First-principles data

r²SCAN predicts that a neutral vacancy on the Cu sublattice (VCu) (site 1 of 2) in Ag3Cu4 (R3, rhombohedral) (Ag-rich environment, 28 atoms per supercell) has a formation enthalpy of 1.00 eV.